First-principles data

When rhodium-site silver (next to 1 Co and 6 La) in CoLa₆PtRh₂ (space group R3, #146) (1-in-8 replacement) is calculated with r2SCAN+SOC, the substitution energy is 1.57 eV.